Calculated properties

With PBEsol, we obtain for Ti<sub>4</sub>PdPt<sub>3</sub>Si<sub>4</sub> in P-43m a mass per unit volume of 8.330 g/cm3, a ⟨d<sub>NN</sub>⟩ of 2.519 angstrom, a lattice parameter a of 5.833 angstrom and a mean distance d<sub>avg</sub> of the 4 nearest atoms from the Si site of 2.526 angstrom.